Computed values

According to GGA-PBEsol, Cd on the Sn site in Sc₆AlSn in P4/mmm (site fraction 1/4) has a density of electronic states g(E) within roughly 0.4 eV on either side of the Fermi level of 1.372 states/eV per atom.
At the rev-vdW-DF2 level, the (101) surface of YAg8 in I4/mmm (7.6 Å film) shows a WF of 4.23 eV.
At the GGA-PBEsol level, BaY₂O₂ (100) in I4/mmm (d_slab = 7.9 Å) shows a specific surface energy of 0.76 J/m^2.
At the r²SCAN level, Mo substituting for Si in A15 Nb3Si in Pm-3n (1 in 8) shows an a-axis lattice constant of 5.111 Å, an average distance from the dopant site to its 12 nearest neighbors of 2.885 Å and an atomic volume change ΔΩ/Ω_0 of 0.737 %.